When a C atom (bonded to 2 H, C and S) of intact adsorbed EtSH on fluorinated monoclinic HfO2(001), with 7.6 bridging F per nm² (coverage 0.95 per nm²) is calculated with r2SCAN ΔSCF on r2SCAN+rVV10 geometries (remark: not checked against measurements; one of several forms of this termination; the surface is metastable, as it has a lower form), the C 1s chemical shift relative to C bonded to 2 H, C and S in gas-phase ethyl mercaptan is -0.33 eV, the initial-state part of the C 1s shift (relative to C bonded to 2 H, C and S in gaseous EtSH) is 0.86 eV and the final-state (screening) part of the C 1s shift (relative to C bonded to 2 H, C and S in gaseous EtSH) is -1.19 eV. When NH3 on Ir(111) at an initial Cp coverage of 1.9 nm⁻² (1.61 nm² cell) is calculated with RPBE//rev-vdW-DF2 (remark: the same calculation in rev-vdW-DF2 missed its lab check on clean surfaces; the layer has a lower arrangement that the search missed; the clean surface's cell may differ in width), the ΔΔE_ads vs. clean surface (positive = weaker binding) is 0.44 eV. When N on Si's site with added H near the interface of pseudomorphic Si0.75Ge0.25 on Si(001) (7.9 Å into the Si0.75Ge0.25 from interface 1) is calculated with HSE06 (remark: one site in one model; shallow levels aren't counted; the passivant doesn't stay bonded at the defect), the charge state stable throughout the band gap of Si0.75Ge0.25 is 0.00 e. When Si on As's site next to a vacancy of Ga in zinc-blende GaAs in F-43m (net spin 0 μB at charge 0 and 1 μB at charge -1) is calculated with r²SCAN (remark: it has rearranged away from the named sites; the same atoms are lower as another defect; one charge is never the lowest (negative U); such values missed their lab check), the relaxation energy in charge state -1, from the equilibrium geometry of charge state 0 is 0.72 eV.